Crystal  Space group  Case  Theory  Result
monoclinic In2AlGaO6  Cm, No. 8  +1.5% biaxial strain in the (001) plane, other dimensions held  PBE  calculated band gap 1.80 eV
orthorhombic WHfIr2O8  Pmmm, No. 47  -  MACE-MPA-0 (machine-learned potential)  lowest optical phonon at the zone centre (negative if imaginary) 55.88 cm⁻¹